Simulation summary

Calculations on monoclinic Cu₂SiS₃ with r2SCAN, static, by perturbation theory yield a largest static d for like polarisations of 33.27 pm/V and a powder-averaged static d of 21.02 pm/V.
Calculations on BeSO₄·4H₂O (I4̄c2) with r2SCAN, static, by perturbation theory yield a largest static d for like polarisations of 0.26 pm/V and a powder-averaged static d of 0.19 pm/V.